Simulation summary

r2SCAN+rVV10 predicts that H₂O₂ adsorbate on the clean (111) surface of platinum (molecularly adsorbed at 0.94 per nm²) (remark: at best metastable, as a reacted form is lower in r2SCAN+rVV10) has a d_min(O_ads-Pt_surf) of 2.28 Å, a largest change in oxygen-hydrogen bond length on adsorption of 0.021 Å and a largest Δd(O-O) on adsorption of 0.002 Å.